DFT results

1. Mg₂TeSe (R3m): r²SCAN+rVV10 modulus of rigidity (G) 15 GPa, tensile modulus 40 GPa
2. VTcOF₅·4H₂O (P2₁): r²SCAN+U+rVV10 K0 40 GPa
3. Mn₃Se₂S₄ (P3m1): r2SCAN meta-GGA heat of formation -0.7 eV/atom
4. BaSe₂S (P-42₁m): diffusion Monte Carlo on cohesion (with LDA's fixed nodes, against r²SCAN+rVV10) DMC correction to the cohesive energy -0.19 eV/atom
5. TaTe4 (P4/mcc): r²SCAN+rVV10 density 7.80 g/cc, energy relative to competing phases 17 meV atom⁻¹, energy of cohesion 3.95 eV/atom, DOS at EF 0.28 per eV per atom
6. 3C-carborundum (F-43m): derived from r²SCAN and from diffusion Monte Carlo on cohesion (with LDA's fixed nodes) volumetric cohesive energy E_coh/V calculated with diffusion QMC 0.627 eV/Å³
7. potassium sodalite (K₄Al₃Si₃O₁₂Cl): r2SCAN meta-GGA K0 80 GPa
8. PbSb2O6-type strontium metaantimonate (P-31m), (10-11) facet: r2SCAN meta-GGA surface energy per unit area 1.0 J m⁻²
9. D022 TaGa₃: r2SCAN meta-GGA net spin moment 0.0 μ_B/atom
10. NaLi₂Sb (Fm-3m): r²SCAN+rVV10 modulus of rigidity (G) 27 GPa, tensile modulus 63 GPa
11. Fe₇Al₁₂ (P-1): r²SCAN+DMFT at 600 K with a fixed double counting, paramagnetic paramagnetic DMFT band gap 0.0 eV, largest single-axis instantaneous local moment from dynamical mean-field theory 1.92 μB, largest PM-state long-lived site magnetic moment along one axis calculated with DMFT 0.99 μB
12. TiTa₃C₄ (Pm-3m), (100) facet: r2SCAN meta-GGA surface energy per unit area 1.7 J m⁻²
13. BaSr₂MgO₄ (Cmmm): the RPA on formation and cohesion (on r²SCAN's orbitals) formation energy from exact exchange plus RPA correlation (EXX+RPA) -2.78 eV/atom, RPA cohesive energy 4.79 eV/atom
14. Mn₃Ni (P6₃/mmc): r2SCAN meta-GGA K0 114 GPa
15. YPt2Si (Pnma): r2SCAN meta-GGA density 12.07 g/cc, energy relative to competing phases -3 meV atom⁻¹, energy of cohesion 6.28 eV/atom, DOS at EF 0.37 per eV per atom
16. SrCeN₂ (R-3m): a learned potential, quasi-harmonic to first order, on a structure that the potential relaxed and DFT didn't axial thermal expansivity (1/c)(dc/dT) at 300 K from an ML potential 10.9 ppm/K